surface-fluorinated wurtzite ZnO(10-10), θ(F) = 11.9 nm⁻², ligand transfer F* + SiI(CH3)3 → I* + SiF(CH3)3, which hands I to a top Zn atom (originally bonded to 4 F and 1 O), lateral cell area of 1.34 nm²; ωB97M-V//r2SCAN+rVV10 (remark: not checked against measurements; the surface is metastable, as it has a lower form); adsorption energy before reaction (negative if bound) -0.77 eV; reaction energy (from the separated reactants to the separated products) -1.30 eV; reaction energy (from the separated reactants to the adsorbed products, before desorption) -1.90 eV; desorption energy of the gaseous product 0.59 eV
diamond (111) face with all other surface sites capped by H atoms, reaction NH3(g) → NH2* + H* (dissociative adsorption) at two neighbouring top atoms (bare C and bare C), 0.88 nm² slab cell; rev-vdW-DF2//r2SCAN+rVV10 (remark: not checked against measurements; a structure isn't fully relaxed; its electronic state is in doubt); adsorption energy before reaction (negative if bound) -0.24 eV; reaction energy (from the separated reactants to the product) -3.35 eV